First-principles data

formula; symmetry; theory; result
Li3CrV2O6; #12; r2SCAN+U; volume 8.9 Å³/atom
Ti3GaC; #63; the RPA on the volume (on r2SCAN's orbitals); V_RPA 14.09 Å³/atom